{"formula": "Ge₂PSc₆Te₃", "sg": "C2/m", "xc": "DFT (r2SCAN)", "electrons per atom (filled shells, P 3p)": 4.2, "band centre from the Fermi level (filled shells, P 3p) [eV]": -3.31, "electrons per atom (filled shells, Te 5s)": 1.7, "band centre from the Fermi level (filled shells, Te 5s) [eV]": -12.20, "electrons per atom (filled shells, Te 5p)": 4.7, "band centre from the Fermi level (filled shells, Te 5p) [eV]": -3.81}
{"formula": "BaCr10O15", "sg": "Cmce", "xc": "r²SCAN+U", "electrons per atom (filled shells, Ba 5p)": 5.9, "band centre from the valence band top (filled shells, Ba 5p) [eV]": -13.94, "electrons per atom (filled shells, Cr 3d)": 4.2, "band centre from the valence band top (filled shells, Cr 3d) [eV]": -4.36, "electrons per atom (filled shells, O 2p)": 5.0, "band centre from the valence band top (filled shells, O 2p) [eV]": -6.12}
{"formula": "K2TlAgF6", "sg": "P21/c", "xc": "DFT (r2SCAN)", "electrons per atom (filled shells, K 3p)": 6.0, "band centre from the valence band top (filled shells, K 3p) [eV]": -11.96, "electrons per atom (filled shells, Tl 6s)": 0.7, "band centre from the valence band top (filled shells, Tl 6s) [eV]": -6.73, "electrons per atom (filled shells, Tl 6p)": 0.5, "band centre from the valence band top (filled shells, Tl 6p) [eV]": -4.56}
{"formula": "B₂CeFe₃", "sg": "Cmmm", "xc": "DFT (r2SCAN)", "electrons per atom (filled shells, B 2p)": 2.6, "band centre from the Fermi level (filled shells, B 2p) [eV]": -3.56}
{"formula": "C₁₈H₈N₄O₂", "sg": "C2/m", "xc": "r²SCAN+rVV10", "electrons per atom (filled shells, N 2p)": 3.5, "band centre from the valence band top (filled shells, N 2p) [eV]": -3.68}
{"formula": "Fe3Cr12S20", "sg": "P-1", "xc": "DFT (r2SCAN)", "electrons per atom (filled shells, Fe 3d)": 6.4, "band centre from the Fermi level (filled shells, Fe 3d) [eV]": -3.37, "electrons per atom (filled shells, Cr 3d)": 4.7, "band centre from the Fermi level (filled shells, Cr 3d) [eV]": -3.00, "electrons per atom (filled shells, S 3p)": 4.7, "band centre from the Fermi level (filled shells, S 3p) [eV]": -4.17}
{"formula": "PbSr", "sg": "Cmcm", "xc": "DFT (r2SCAN)", "electrons per atom (filled shells, Pb 6s)": 1.7, "band centre from the Fermi level (filled shells, Pb 6s) [eV]": -8.73, "electrons per atom (filled shells, Pb 6p)": 3.5, "band centre from the Fermi level (filled shells, Pb 6p) [eV]": -1.96}
{"formula": "Zr6In5Sn", "sg": "Immm", "xc": "DFT (r2SCAN)", "electrons per atom (filled shells, Sn 5s)": 1.3, "band centre from the Fermi level (filled shells, Sn 5s) [eV]": -8.11, "electrons per atom (filled shells, Sn 5p)": 2.8, "band centre from the Fermi level (filled shells, Sn 5p) [eV]": -3.19}